DFT results

reduced-density amorphous InGaZnO4 (ρ = 5.24 g cm⁻³), O atom (bonded to 2 In, 1 Ga and 1 Zn; 2.93 Å from the defect) at interstitial H (charge -1; as H on metal; nearest metals Ga at 1.6 Å, Zn at 1.8 Å, Ga at 3.0 Å, Zn at 3.2 Å and Ga at 3.3 Å)
functional: HSE06 on r2SCAN geometries
remark: such values missed their lab check; a learned potential made the glass; usually not the lowest form at this charge
C_Q(¹⁷O): -3.19 MHz

amorphous multicomponent oxide with In, Ga and Zn cations in a mole ratio of 5:1:6, O atom (neighbours Zn at 1.93 Å (which has 4 O), Zn at 1.95 Å (3 O), In at 2.06 Å (4 O); 3.0 Å from the defect) at an O vacancy holding one H (charge -1; as H on metal; the missing O was bonded to 1 In, 1 Ga and 1 Zn; nearest metals Ga at 1.8 Å, Zn at 2.1 Å, In at 2.7 Å, In at 3.0 Å and Zn at 3.0 Å)
functional: LAK on r2SCAN geometries
remark: such values missed their lab check; a learned potential made the glass; it may ionize in a larger cell; metals trap two of the electrons, and in HSE06 such forms are almost never as stable as charge +1; includes a lasting rearrangement of the glass
C_Q(¹⁷O): 2.66 MHz
EFG asymmetry parameter η: 0.85

amorphous multicomponent oxide with In, Ga and Zn cations in a mole ratio of 4:1:1, O atom (bonded to 3 In and 1 Ga at 1.94 to 2.25 Å), quenched structure 1, no defects
functional: r²SCAN
remark: such values missed their lab check; a learned potential made the glass
C_Q(¹⁷O): 1.64 MHz
EFG asymmetry parameter η: 0.35

amorphous multicomponent oxide with In, Ga and Zn cations in a mole ratio of 4:2:3, O atom (bonded to 1 Ga and 2 Zn at 1.83 to 2.00 Å), quenched structure 5, no defects
functional: HSE06 on r2SCAN geometries
remark: such values missed their lab check; a learned potential made the glass
C_Q(¹⁷O): 4.35 MHz

non-crystalline In-Zn oxide of metal composition In:Zn = 1:1, O atom (of a hydroxyl; neighbours Zn at 2.04 Å (which has 4 O), In at 2.21 Å (6 O), In at 2.25 Å (6 O); H at 1.008 Å; 1.01 Å from the defect) at interstitial H (charge +1; as a hydroxyl; nearest metals In at 2.3 Å, Zn at 2.5 Å, In at 2.6 Å, In at 2.6 Å and In at 2.9 Å)
functional: r²SCAN
remark: such values missed their lab check; a learned potential made the glass; the sign means little, as η is near 1
C_Q(¹⁷O): 3.78 MHz
EFG asymmetry parameter η: 0.72

amorphous In-Ga-Zn oxide (In:Ga:Zn = 2:1:1), O atom (bonded to 1 In, 1 Ga and 1 Zn; 2.70 Å from the defect) at an O vacancy holding one H (charge +1; as H on metal; the missing O was bonded to 2 Ga and 1 Zn; nearest metals Ga at 1.8 Å, Zn at 1.9 Å, Ga at 2.6 Å, Ga at 2.7 Å and Ga at 3.7 Å)
functional: r²SCAN
remark: such values missed their lab check; a learned potential made the glass
C_Q(¹⁷O): 4.82 MHz
EFG asymmetry parameter η: 0.58

non-crystalline In-Ga oxide of metal composition In:Ga = 1:1, O atom (bonded to 4 In; 2.77 Å from the defect) at an O vacancy holding two H (charge +2; as one H on metal and a hydroxyl; the missing O was bonded to 1 In and 2 Ga; nearest metals Ga at 1.6 Å, In at 2.1 Å, Ga at 2.7 Å, Ga at 3.0 Å and In at 3.2 Å)
functional: HSE06 on r2SCAN geometries
remark: such values missed their lab check; a learned potential made the glass; the sign means little, as η is near 1
C_Q(¹⁷O): 2.17 MHz

amorphous In-Ga-Zn oxide (In:Ga:Zn = 10:1:1), O atom (bonded to 4 In; 3.86 Å from the defect) at an O vacancy holding one H (charge +1; as H on metal; the missing O was bonded to 3 In and 1 Zn; nearest metals In at 2.1 Å, In at 2.2 Å, Zn at 2.4 Å, In at 2.8 Å and In at 3.4 Å)
functional: HSE06 on r2SCAN geometries
remark: such values missed their lab check; a learned potential made the glass
C_Q(¹⁷O): 1.84 MHz

amorphous In-Ga-Zn oxide (In:Ga:Zn = 3:2:1), O atom (bonded to 1 In and 2 Ga; 3.59 Å from the defect) at an O vacancy (charge 0; the missing O was bonded to 2 In and 1 Ga; nearest metals In at 1.8 Å, In at 2.3 Å, Ga at 2.6 Å, Ga at 3.0 Å and Ga at 3.3 Å)
functional: r²SCAN
remark: such values missed their lab check; a learned potential made the glass; it may ionize in a larger cell
C_Q(¹⁷O): 6.04 MHz
EFG asymmetry parameter η: 0.19

amorphous multicomponent oxide with In, Ga and Zn cations in a mole ratio of 3:1:2, O atom (bonded to 2 In, 1 Ga and 1 Zn; 3.17 Å from the defect) at an O vacancy (charge 0; the missing O was bonded to 2 In and 1 Ga; nearest metals In at 1.7 Å, In at 1.9 Å, Ga at 2.3 Å, In at 3.3 Å and In at 3.7 Å)
functional: LAK on r2SCAN geometries
remark: such values missed their lab check; a learned potential made the glass; it may ionize in a larger cell; the sign means little, as η is near 1
C_Q(¹⁷O): -4.47 MHz

amorphous multicomponent oxide with In, Ga and Zn cations in a mole ratio of 3:1:1, O atom (bonded to 3 In at 2.10 to 2.14 Å) (the lower in coupling of 2 such), quenched structure 3, no defects
functional: HSE06 on r2SCAN geometries
remark: such values missed their lab check; a learned potential made the glass
C_Q(¹⁷O): 4.42 MHz

amorphous multicomponent oxide with In, Ga and Zn cations in a mole ratio of 5:1:3, O atom (bonded to 3 In and 1 Zn; 2.71 Å from the defect) at interstitial H (charge -1; as H on metal; nearest metals Zn at 1.7 Å, In at 1.7 Å, Zn at 2.5 Å, In at 3.1 Å and In at 3.3 Å)
functional: r²SCAN
remark: such values missed their lab check; a learned potential made the glass; usually not the lowest form at this charge
C_Q(¹⁷O): 2.29 MHz
EFG asymmetry parameter η: 0.65